DFT results

With r2SCAN meta-GGA, we obtain for an isolated Sb solute atom in C54 Ge2Ti (Fddd) (remark: it replaces Ge; with a chemical potential of 0.0 eV for the replaced atom) a heat of solution from its element of 0.49 eV.
Calculations on a dilute Al solute in Ca5Ir3O12 (P-62m) with r2SCAN meta-GGA (remark: it replaces Ir; with a chemical potential of -1.1 eV for the replaced atom) yield a heat of solution from its element of -6.16 eV.
With r2SCAN meta-GGA, we obtain for an isolated Mn solute atom in CoSn (P6/mmm) (remark: it replaces Co; with a chemical potential of 0.0 eV for the replaced atom) a heat of solution from its element of -0.26 eV.
With r2SCAN meta-GGA, we obtain for an isolated W solute atom in hcp Ru (P63/mmc) (remark: it replaces Ru) a heat of solution from its element of -0.19 eV, a heat of solution at saturation of 0.13 eV, a change of volume of 2.4 Å³ per solute atom and a strongest binding with a neighbouring vacancy of 0.04 eV.
Calculations on an isolated Al solute atom in TaW (Fd-3m) with r2SCAN meta-GGA (remark: it replaces Ta; with a chemical potential of -0.03 eV for the replaced atom) yield a heat of solution from its element of 0.01 eV.
Calculations on an isolated As solute atom in Ag2BaSn2 (I4/mmm) with r2SCAN meta-GGA (remark: it replaces Sn; with a chemical potential of -0.35 eV for the replaced atom) yield a heat of solution from its element of -0.77 eV.
With r²SCAN+rVV10, we obtain for a dilute Ca solute in Bi8Se9 (R-3m) (remark: it replaces Bi; with a chemical potential of 0.0 eV for the replaced atom) a heat of solution from its element of -3.79 eV.
With r2SCAN meta-GGA, we obtain for a dilute O solute on N's site in Hf5Al3N (P63/mcm) (remark: with a chemical potential of -3.75 eV for the replaced atom) a heat of solution from its element of -5.57 eV.
With r2SCAN meta-GGA, we obtain for an isolated Mg solute atom in CaIn2Pd (Cmcm) (remark: it replaces In; with a chemical potential of -0.55 eV for the replaced atom) a heat of solution from its element of -0.30 eV.
Calculations on a dilute V solute in β1-Cu3Al (Fm-3m) with r2SCAN meta-GGA (remark: it replaces Cu; with a chemical potential of -0.06 eV for the replaced atom) yield a heat of solution from its element of 0.49 eV.
With r2SCAN meta-GGA, we obtain for an isolated Pd solute atom in L12 Fe3Ge (remark: it replaces Fe; with a chemical potential of -0.1 eV for the replaced atom) a heat of solution from its element of 0.13 eV.
Calculations on an isolated P solute atom in ThCr2Si2-type Co2Si2Sr with r2SCAN meta-GGA (remark: it replaces Si; with a chemical potential of -1.01 eV for the replaced atom) yield a heat of solution from its element of -1.95 eV.
Calculations on an isolated Al solute atom in As2LaRu2 (I4/mmm) with r2SCAN meta-GGA (remark: it replaces As; with a chemical potential of -0.68 eV for the replaced atom) yield a heat of solution from its element of -0.48 eV.
Calculations on a dilute S solute in AlTi4N3 (P63/mmc) with r2SCAN meta-GGA (remark: it replaces N; with a chemical potential of -3.5 eV for the replaced atom) yield a heat of solution from its element of -0.29 eV.
With r2SCAN meta-GGA, we obtain for dilute O incorporated on the N sublattice (O_N) in AlNZr3 (Cmcm) (remark: with a chemical potential of -4.24 eV for the replaced atom) a heat of solution from its element of -5.93 eV.
Calculations on an isolated As solute atom in Si11Y8 (Imm2) with r2SCAN meta-GGA (remark: it replaces Si; with a chemical potential of -0.2 eV for the replaced atom) yield a heat of solution from its element of -0.91 eV.
With r2SCAN meta-GGA, we obtain for a dilute Sr solute in SnGe7 (P-43m) (remark: it replaces Ge; with a chemical potential of 0.0 eV for the replaced atom) a heat of solution from its element of 1.30 eV.
With r2SCAN meta-GGA, we obtain for an isolated Si solute atom in hexagonal NTa2 (P-31m) (remark: it replaces N; with a chemical potential of -3.08 eV for the replaced atom) a heat of solution from its element of 2.10 eV.
Calculations on a dilute Nb solute in kotulskite (PdTe) (P63/mmc) with r2SCAN meta-GGA (remark: it replaces Pd; with a chemical potential of -0.49 eV for the replaced atom) yield a heat of solution from its element of 0.01 eV.
With r2SCAN meta-GGA, we obtain for an isolated Ru solute atom in Cu3Au-type GeMn3 (remark: it replaces Mn; with a chemical potential of -0.05 eV for the replaced atom) a heat of solution from its element of -0.41 eV.
Calculations on a dilute Au solute in hexagonal Pd2Ge (P-62m) with r2SCAN meta-GGA (remark: it replaces Pd; with a chemical potential of -0.73 eV for the replaced atom) yield a heat of solution from its element of 0.08 eV.
Calculations on an isolated Cu solute atom in Ba2IrO4 (I4/mmm) with r2SCAN meta-GGA (remark: it replaces Ir; with a chemical potential of -0.37 eV for the replaced atom) yield a heat of solution from its element of -0.76 eV.
Calculations on an isolated Ga solute atom in Fe2Sc3Si3 (Cmcm) with r2SCAN meta-GGA (remark: it replaces Si; with a chemical potential of -1.07 eV for the replaced atom) yield a heat of solution from its element of -0.34 eV.
With r2SCAN meta-GGA, we obtain for an isolated Cu solute atom in C2TaTi (P4/mmm) (remark: it replaces C; with a chemical potential of -0.82 eV for the replaced atom) a heat of solution from its element of 2.33 eV.